{"compound": "Sc2InGaO6", "space_group": "P-6m2", "method": "PBE", "formation energy [eV/atom]": -2.53}